Computed values

amorphous HfO₂ film surface with an areal OH density of 6.7/nm², HfCl4 adsorbed on a full inhibitor layer of hexafluoroacetylacetone (enol) (bound by Hhfac + OH* → C5HO2F6* + H2O; 2.5 per nm²), less one molecule per cell,, surface cell area 1.19 nm², p = 10 Pa by transition-state theory on r2SCAN+rVV10 (remark: not checked against measurements; one patch of a glass that a learned potential made; the reference layer relaxed to a lower form; with estimated vibrations) → log10 of the equilibrium site occupancy (fraction of sites) by the intact molecule at 250 °C, neglecting reactions 0.0
amorphous SiO₂ film surface with an areal OH density of 4.1/nm², HfCl4 adsorbed on a full inhibitor layer of benzoic acid (bound by PhCOOH + OH* → C7H5O2* + H2O; 3.4 per nm²), surface cell area 1.45 nm², p = 10 Pa by transition-state theory on rev-vdW-DF2//r2SCAN+rVV10 (remark: not checked against measurements; one patch of a glass that a learned potential made; the slab has a lower form; with estimated vibrations) → log10 of the equilibrium site occupancy (fraction of sites) by the intact molecule at 250 °C, neglecting reactions -6.4